Calculated properties

Task: estimate the r2SCAN ΔSCF on r2SCAN+rVV10 geometries result for a surface Co atom (bonded to 9 Co, and to F and Cl of the adsorbate; 0.2 Å above the adsorbate-free surface's top heavy atom) beside reacted ClF3 (split into Cl (on Co) and 3 × F (on Co)) on Co(0001) (clean surface) (coverage 1.19 × 10¹⁴ cm⁻²) (remark: its lab check passed, but had no case like this; other products may be lower; about the mean of a spin-split line).
Answer: ΔEB(Co 2p3/2) relative to the substrate line -0.13 eV, initial-state component of the Co 2p3/2 binding energy shift with respect to the substrate line -0.23 eV and ΔBE_final(Co 2p3/2) vs. substrate peak 0.10 eV